Computed values

Within DFT (r2SCAN), ZrHf₃O₈ (space group I4̄2m) (remark: doubtful: it includes the strain energy of another functional's geometry) is found to have an energy relative to the composition-weighted average of ZrO₂ and HfO₂ in their P42/nmc forms of 0.819 meV/atom.